Simulation summary

amorphous Ga2O3 network, reaction Ga-O + HCl → Ga-Cl + H-O of one molecule with one Ga-O bond, reaction product for a single bond of length 1.84 Å selected for low TS energy, target Ga bound to 4 O, departing O bound to 3 Ga at 94° and 118° from the bond
functional: r2SCAN+rVV10
remark: a learned potential made the glass; other bonds change too; the molecule splits at another bond first; the attacked bond doesn't fully break
q_Bader(attacked Ga): 1.94 e
Bader charge of the leaving oxygen: -1.32 e
Bader charge of the molecule-derived Cl: -0.68 e
Bader effective charge of the H atom that undergoes transfer: 0.68 e